Computed values

* Sn3PtS6Te2 [Cm], Ga on the Sn site (next to 4 S and 2 Te), 1 in 12: DFT-HSE06 computed maximum gap around the Fermi energy 0.342 eV, computed ε(lowest unoccupied) − ε(highest occupied) 0.000 eV
* NiPS [P21/c], (010) surface, 5.5 Å film: DFT-r2SCAN electronic density of states near the Fermi level (within about 0.2 eV) 0.804 states/eV per atom
* CsHgInCl6 [P312], (11-20) surface, 13.5 Å film: PET-OMat-S (machine-learned potential) γ_surf 0.06 J m⁻²
* TaSn3S2Se6 [P3m1]: TM electronic density of states near the Fermi level (within about 0.4 eV) 0.210 states/eV per atom
* MgTe2 [Pnnm], Se on the Te site, 1 in 32: PET-OMat-S (machine-learned potential) ΔE_sub -0.28 eV
* Sc2PdAg [Fm-3m], neutral Pd vacancy defect, 32-atom cell: DFT-r2SCAN average nearest-neighbor outward relaxation at the defect site -0.022 Å, greatest distance moved by any host atom 0.035 Å
* MgPdNiO4 [Imma], Pt substituting for Pd, 1 in 4: DFT-r2SCAN a-axis length 5.887 Å, unit-cell parameter b 6.043 Å, length of lattice vector c 8.568 Å, average distance from the impurity site to the 6 nearest atoms 2.023 Å, change in average atomic volume 0.439 %
* VInF3 [C2/m]: DFT-PBEsol net magnetization 0.49 μB/atom